DFT results

Task: estimate the PET-OMat-S (machine-learned potential) result for In1 La12 Mg2 Pb1 (space group P1).
Answer: atomic volume 34 Å³ per atom

Task: estimate the GGA-PBE result for a Vac_Hf^{0} center (site 2 of 2) in Hf3 O8 Zr1 (space group I-42m) (24-atom supercell).
Answer: net spin magnetization integrated over the cell 4.001 μ_B and largest local magnetic moment (spin contribution) 0.556 μ_B

Task: estimate the GGA-PBE result for the (11-20) face of Ba1 Ca1 Ga4 P4 (space group P-3m1) (slab thickness = 7.9 Å).
Answer: mean nearest-neighbor separation 2.465 angstrom, extent of the slab's atomic coordinates along the surface normal 6.738 angstrom and shortest nearest-neighbor distance 2.293 angstrom

Q: What does GGA-PBE give for C1 N1 Nb2 (space group P3m1)?
A: The cell length a is 3.302 angstrom, the cell length c is 5.806 angstrom, the density ρ is 6.418 g/cm³, the mean nearest-neighbor separation is 2.033 angstrom and the shortest nearest-neighbor distance is 2.033 angstrom.

Task: estimate the RPBE result for the (11-20) face of α-germanium telluride (space group R3m) (slab thickness = 6.3 Å).
Answer: IP 5.0 eV

Q: What does GGA-PBEsol give for the (11-20) surface of In2GaAlSb4 (space group P3m1) (8.9 Å film)?
A: The γ_surf is 0.4 J/m².

Q: What does r2SCAN meta-GGA give for the (110) face of rock-salt lead selenide (space group Fm-3m) (slab thickness = 10.8 Å)?
A: The EA is 4.3 eV.
In experiments on PbSe (Fm-3m), the electron affinity is 4.2 eV.

Q: What does PBE+D3(BJ) give for a freestanding sheet of S4 Se2 Sn3 (space group P-1) (number of layers: 2)?
A: The theoretical lowest direct bandgap is 1.197 eV.

Task: estimate the GGA-PBE result for palladium (Pd) (space group Fm-3m).
Answer: polycrystalline shear modulus in the Voigt-Reuss-Hill approximation 44.30 GPa, Young's modulus E in the Hill approximation 122.4 GPa, C11 204.7 GPa, C12 156.1 GPa, C44 66.12 GPa and isotropic Poisson ratio (VRH) 0.382
Experimentally, it has a shear modulus of 43.6 GPa (fcc), a Young's modulus of 112 GPa (fcc, 298 K), a C11 of 222.13 GPa (single crystal, 293 K, ultrasonic), a C12 of 177.1 GPa (single crystal, 293 K, ultrasonic), a C44 of 71.37 GPa (single crystal, 293 K, ultrasonic) and a Poisson's ratio of 0.372.

Q: What does GGA-PBEsol give for YSc4Al2InN8 (space group Pm)?
A: The theoretical bandgap is 0.7 eV.

Task: estimate the PET-OMat-S (machine-learned potential) result for the (11-20) face of Cd3 Se2 Te1 (space group P3m1) (slab thickness = 6.6 Å).
Answer: γ_surf 0.2 J/m²

Q: What does MACE-MPA-0 (machine-learned potential) give for the (100) face of zirconium titanate (ZrTiO4) (space group I-4m2) (slab thickness = 5.9 Å)?
A: The γ_surf is 0.6 J/m².

Q: What does PBE+D3(BJ) give for the (001) face of sodium hexafluorophosphate (NaPF6) (space group Fm-3m) (slab thickness = 11.7 Å) (remark: doubtful: it includes the strain energy of another functional's geometry)?
A: The γ_surf is 0.2 J/m².

Q: What does r2SCAN meta-GGA give for a S_As center in sperrylite (platinum diarsenide) (substituted fraction x = 1/16)?
A: The cell length a is 6.011 angstrom, the average bond length at the dopant site (4 nearest neighbors) is 2.478 angstrom and the relative variation of the volume per atom is 0.117 %.

Q: What does GGA-PBE give for magnesium metastannate (MgSnO3) (space group R32) (remark: doubtful)?
A: The harmonic mean of the directional hole effective masses is 2.160 m₀.

Task: estimate the SevenNet-l3i5+D3(BJ) (machine-learned potential) result for Bi1 Sb3 Se4 Te2 (space group Pm).
Answer: atomic volume 28 Å³ per atom